DFT results

GaSb (F-43m) at a substitutional Ge doping level of 2.7×10²⁰ cm⁻³ (Sb-site dopant fraction x = 1.56%) (periodic array of neutral dopants, at the undoped r2SCAN+rVV10 lattice, no spin-orbit coupling) was studied in LAK on r²SCAN geometries (remark: the same calculation in HSE06 missed its lab check), where its shift of the absorption edge to higher energy equals 0.296 eV, its hole Drude effective mass equals 0.312 m₀ and its unscreened plasma energy ħω_p equals 1.10 eV.
the F-43m phase of InAs with Sn-for-As substitution at 6.25% of the As positions (doping level 1.1×10²¹ cm⁻³) (periodic array of neutral dopants, at the undoped r2SCAN+rVV10 lattice, no spin-orbit coupling) was studied in TASK on r²SCAN geometries (remark: the same calculation in HSE06 missed its lab check), where its ΔEBM (pristine host, rigid-band model, equal hole density) equals 0.574 eV, its hole optical mass from rigid-band filling of the pure host to the same carrier concentration equals 0.484 m₀ and its unscreened free-carrier plasma energy from rigid emptying of the undoped host's valence bands to the same hole concentration equals 1.78 eV.
InAs (F-43m) at a substitutional Sn doping level of 5.6×10²⁰ cm⁻³ (As-site dopant fraction x = 3.12%) (periodic array of neutral dopants, at the undoped r2SCAN+rVV10 lattice, no spin-orbit coupling) was studied in LAK on r²SCAN geometries (remark: the same calculation in HSE06 missed its lab check), where its ΔEBM (pristine host, rigid-band model, equal hole density) equals 0.353 eV, its hole optical mass from rigid-band filling of the pure host to the same carrier concentration equals 0.490 m₀ and its unscreened free-carrier plasma energy from rigid emptying of the undoped host's valence bands to the same hole concentration equals 1.25 eV.
Within HSE06 on r²SCAN geometries, GaAlAs2:Zn (P-4m2, [Zn] = 6.8×10²⁰ cm⁻³, 6.25% of Al sites) (ordered alloy, periodic array of neutral dopants, at the undoped r2SCAN lattice, no spin-orbit coupling) (remark: this method missed its lab check) is found to have a shift of the absorption edge to higher energy of 0.174 eV, a hole Drude effective mass of 0.470 m₀ and an unscreened plasma energy ħω_p of 1.42 eV.
Within DFT (r2SCAN), GaSb (F-43m) with Te on 3.12% of the Sb sites (5.5×10²⁰ cm⁻³) (periodic array of neutral dopants, at the undoped r2SCAN+rVV10 lattice, no spin-orbit coupling) (remark: the same calculation in HSE06 missed its lab check) is found to have an increase in the optical gap ΔEg,opt (undoped host, rigid bands, equal electron density) of 0.592 eV, a rigid-band conductivity effective mass of the pure host at the same free-electron density of 0.171 m₀ and an unscreened intraband plasma energy ħω_p of the dopant-free host with the Fermi level rigidly shifted to the same electron density of 2.11 eV.
InSb (F-43m) at a substitutional Be doping level of 4.5×10²⁰ cm⁻³ (In-site dopant fraction x = 3.12%) (periodic array of neutral dopants, at the undoped r2SCAN+rVV10 lattice, no spin-orbit coupling) was studied in LAK on r²SCAN geometries (remark: the same calculation in HSE06 missed its lab check), where its ΔEBM (pristine host, rigid-band model, equal hole density) equals 0.399 eV, its hole optical mass from rigid-band filling of the pure host to the same carrier concentration equals 0.380 m₀ and its unscreened free-carrier plasma energy from rigid emptying of the undoped host's valence bands to the same hole concentration equals 1.28 eV.
Tl-doped ZnO (P63mc, 6.25% of Zn sites substituted, 2.6×10²¹ cm⁻³) (periodic array of neutral dopants, at the undoped r2SCAN lattice, no spin-orbit coupling) was studied in LAK on r²SCAN geometries (remark: the same calculation in HSE06 missed its lab check), where its increase in the optical gap ΔEg,opt (undoped host, rigid bands, equal electron density) equals 1.965 eV, its rigid-band conductivity effective mass of the pure host at the same free-electron density equals 0.579 m₀ and its unscreened intraband plasma energy ħω_p of the dopant-free host with the Fermi level rigidly shifted to the same electron density equals 2.51 eV.
Within HSE06 on r²SCAN geometries, Cl-doped wurtzite CdS (P6₃mc) with 6.25% of the S sites replaced by Cl (1.2×10²¹ cm⁻³) (periodic array of neutral dopants, at the undoped r2SCAN+rVV10 lattice, no spin-orbit coupling) (remark: this method missed its lab check) is found to have an increase in the optical gap ΔEg,opt (undoped host, rigid bands, equal electron density) of 1.634 eV, a rigid-band conductivity effective mass of the pure host at the same free-electron density of 0.481 m₀ and an unscreened intraband plasma energy ħω_p of the dopant-free host with the Fermi level rigidly shifted to the same electron density of 1.89 eV.